Compound	Space group	Case	Method	Result
tin zirconium niobium sulfide (SnZrNb<sub>2</sub>S<sub>8</sub>)	P2/m, No. 10	neutral Nb self-interstitial (Nb<sub>i</sub>), 24 atoms/cell	HSE06+D3(BJ)	average DOS within approximately ±0.4 eV of the Fermi level 0.371 states/eV per atom
tantalum tungsten telluride (Ta<sub>4</sub>WTe<sub>10</sub>)	Cm, No. 8	neutral Te vacancy (V<sub>Te</sub>) (site 2 of 10), 45 atoms/cell	mBEEF	average DOS within approximately ±0.4 eV of the Fermi level 0.522 states/eV per atom
D019 Co<sub>3</sub>Mo	P6<sub>3</sub>/mmc, No. 194	Ti dopant on a Mo site (Ti<sub>Mo</sub>), 1/6 substitution	r2SCAN	average DOS within approximately ±0.4 eV of the Fermi level 0.645 states/eV per atom; spin polarization near E<sub>F</sub> -5.64 %; largest local magnetic moment (spin contribution) 0.675 μ_B
lanthanum nickel silicide (LaNi<sub>6</sub>Si<sub>4</sub>)	P-6m2, No. 187	Ga dopant on a Si site (Ga<sub>Si</sub>) (9-fold site), 1/12 substitution	optB88-vdW	average DOS within approximately ±0.4 eV of the Fermi level 0.563 states/eV per atom
intermetallic Nb<sub>2</sub>Pd<sub>4</sub>InGa	Pmmm, No. 47	-	HSE12s	average DOS within approximately ±0.4 eV of the Fermi level 0.523 states/eV per atom
Mg2La8Ag4ZnCu	P2/m	-	optB88-vdW	average DOS within approximately ±0.4 eV of the Fermi level 1.089 states/eV per atom
intermetallic HfZr<sub>2</sub>Ga<sub>2</sub>	P4/mbm, No. 127	Sn dopant on a Ga site (Sn<sub>Ga</sub>), 1/12 substitution	vdW-DF3-opt1	average DOS within approximately ±0.4 eV of the Fermi level 1.005 states/eV per atom
CoSi4	P3121	Ni substituting for Co, 1 in 6	r2SCAN	average DOS within approximately ±0.4 eV of the Fermi level 0.217 states/eV per atom
PtAu4Ag	Cmmm	neutral Pt vacancy, 36-atom cell	HSEsol	average DOS within approximately ±0.4 eV of the Fermi level 0.243 states/eV per atom
γ-Ti3O5	C2/c	N substituting for O (site 1 of 3), 1 in 20	LDA	average DOS within approximately ±0.4 eV of the Fermi level 0.630 states/eV per atom
platinum nickel sulfide (PtNiS<sub>4</sub>)	P-1, No. 2	-	HISS	average DOS within approximately ±0.4 eV of the Fermi level 0.130 states/eV per atom
intermetallic Y<sub>2</sub>Zn<sub>4</sub>GaAl<sub>3</sub>	P-4m2, No. 115	Cd dopant on a Ga site (Cd<sub>Ga</sub>), 1/4 substitution	r²SCAN-L	average DOS within approximately ±0.4 eV of the Fermi level 0.272 states/eV per atom
Zr3Ti3CoSe2	P-62m	-	vdW-DF3-opt1	average DOS within approximately ±0.4 eV of the Fermi level 0.831 states/eV per atom
Hf2NiCu3Ga2	P3m1	-	HSE06	average DOS within approximately ±0.4 eV of the Fermi level 0.316 states/eV per atom
MgZn2-type Ag<sub>2</sub>K	-	-	r2SCAN	average DOS within approximately ±0.4 eV of the Fermi level 0.291 states/eV per atom
AlCN<sub>2</sub>Ti<sub>4</sub>	P6<sub>3</sub>/mmc, No. 194	P dopant on a N site (P<sub>N</sub>), with 8.33% phosphorus	LDA	average DOS within approximately ±0.4 eV of the Fermi level 0.419 states/eV per atom
intermetallic Ta<sub>2</sub>Pt<sub>9</sub>In	P4/mmm, No. 123	neutral Ta antisite on the Pt site (Ta<sub>Pt</sub>) (site 4 of 4), 24 atoms/cell	PBEsol	average DOS within approximately ±0.4 eV of the Fermi level 0.515 states/eV per atom
HfW2TiO8	Cmm2	H substituting for O (site 1 of 4), 12.5% H	PBEsol	average DOS within approximately ±0.4 eV of the Fermi level 0.387 states/eV per atom
intermetallic Mg<sub>2</sub>Au<sub>3</sub>Ag<sub>4</sub>	C2/m, No. 12	-	WC	average DOS within approximately ±0.4 eV of the Fermi level 0.252 states/eV per atom
TiNbMo2Al12	I4/mmm	neutral Nb-on-Al antisite (next to 8 Al, 2 Mo, 1 Nb and 1 Ti), 32-atom cell	HSE06	average DOS within approximately ±0.4 eV of the Fermi level 0.258 states/eV per atom
iridium platinum nickel silicide (Ir<sub>3</sub>PtNi<sub>4</sub>Si<sub>8</sub>)	Pm, No. 6	neutral Ir vacancy (V<sub>Ir</sub>) (next to 4 Ir and 6 Si), 32 atoms/cell	LDA	average DOS within approximately ±0.4 eV of the Fermi level 0.278 states/eV per atom
intermetallic Nb<sub>3</sub>WMo<sub>2</sub>	Cmmm, No. 65	neutral Nb antisite on the Mo site (Nb<sub>Mo</sub>), 24 atoms/cell	HSE06	average DOS within approximately ±0.4 eV of the Fermi level 0.655 states/eV per atom
Pt3Al	I4/mcm, No. 140	Bi substitutional on Al, 1 out of 8	r2SCAN	average DOS within approximately ±0.4 eV of the Fermi level 0.485 states/eV per atom
lanthanum chromium carbide (La<sub>2</sub>Cr<sub>2</sub>C<sub>3</sub>)	C2/m, No. 12	neutral interstitial H (H<sub>i</sub>), 28 atoms/cell	PBEsol	average DOS within approximately ±0.4 eV of the Fermi level 0.663 states/eV per atom
intermetallic VNi<sub>2</sub>Zn	P4/mmm, No. 123	-	HSE06	average DOS within approximately ±0.4 eV of the Fermi level 0.429 states/eV per atom
intermetallic TaWMo<sub>4</sub>Al<sub>2</sub>	R-3m, No. 166	neutral Al antisite on the Mo site (Al<sub>Mo</sub>) (8-fold site), 32 atoms/cell	AM05	average DOS within approximately ±0.4 eV of the Fermi level 0.884 states/eV per atom
Ru2Ir3Zn	P4/mmm	Mn substituting for Ru, 25% Mn	PBEsol	average DOS within approximately ±0.4 eV of the Fermi level 0.804 states/eV per atom; spin polarization near E<sub>F</sub> 8.63 %; net spin magnetic moment per cell 1.288 μ_B; largest local magnetic moment (spin contribution) 1.833 μ_B
marcasite-type ruthenium dinitride	-	F dopant on a N site (F<sub>N</sub>), 1/16 substitution	r²SCAN+rVV10	average DOS within approximately ±0.4 eV of the Fermi level 0.354 states/eV per atom
intermetallic Zn<sub>7</sub>Al	P-6m2, No. 187	-	r²SCAN+D3(BJ)-ATM	average DOS within approximately ±0.4 eV of the Fermi level 0.190 states/eV per atom
cobalt gold sulfide (Co<sub>2</sub>AuS<sub>4</sub>)	I4<sub>1</sub>/amd, No. 141	Mg dopant on a Co site (Mg<sub>Co</sub>), 1/8 substitution	r2SCAN	average DOS within approximately ±0.4 eV of the Fermi level 0.484 states/eV per atom
lutetium vanadium oxide (Lu<sub>2</sub>V<sub>3</sub>O<sub>8</sub>)	C2/m, No. 12	-	vdW-DF	average DOS within approximately ±0.4 eV of the Fermi level 0.506 states/eV per atom; spin polarization near E<sub>F</sub> 97.89 %; largest local magnetic moment (spin contribution) 1.627 μ_B
WTe2	Pmn21	-	HSE06+D3(BJ)	average DOS within approximately ±0.4 eV of the Fermi level 0.165 states/eV per atom